First-principles data

We ran GGA-PBEsol on KLi4NbO5 (space group P-1) (+3% biaxial strain in the (001) plane) and found that its elastic strain energy is 10.38 meV atom⁻¹ and its mean in-plane normal stress in the tension-positive convention is 5.265 GPa. We ran r2SCAN+D3(BJ) on Zr2Hf3S3Se7 (space group P3m1) (+1.5% equibiaxial strain in (0001), other strain components zero) and found that its elastic strain energy is 5.145 meV atom⁻¹ and its mean in-plane normal stress in the tension-positive convention is 2.194 GPa. We ran LDA on PbSnSTe (space group C2/m) (-0.5% uniaxial strain along [010]) and found that its elastic strain energy is 0.131 meV atom⁻¹ and its σ (uniaxial, tension positive) is -0.293 GPa. We ran PET-OMat-S (machine-learned potential) on HfZr2TiN4 (space group Pmm2) (+1% uniaxial strain along [100]) and found that its elastic strain energy is 1.422 meV atom⁻¹ and its σ (uniaxial, tension positive) is 3.847 GPa. When orthorhombic magnesium silicon nitride (+2.4% equibiaxial strain in (010), other strain components zero) is calculated with PET-OMat-S (machine-learned potential), the elastic strain energy is 14.35 meV atom⁻¹ and the mean in-plane normal stress in the tension-positive convention is 8.491 GPa. When Ti3NbO8 (space group C2/m) (biaxial ε∥ = +2.4%, (100) plane) is calculated with PET-MAD-S 1.6 (machine-learned potential), the elastic strain energy is 10.36 meV atom⁻¹ and the mean in-plane normal stress in the tension-positive convention is 6.641 GPa. When InGa2Al2N5 (space group R3m) (+3% uniaxial strain along [1-100], other dimensions held) is calculated with MACE-MPA-0+D3(BJ) (machine-learned potential), the elastic strain energy is 10.20 meV atom⁻¹ and the σ (uniaxial, tension positive) is 9.166 GPa. We ran PET-OMAD-S+D3(BJ) (machine-learned potential) on WMoS2Te2 (space group P-6m2) (+0.5% uniaxial strain along [0001]) and found that its elastic strain energy is 0.164 meV atom⁻¹ and its σ (uniaxial, tension positive) is 0.507 GPa.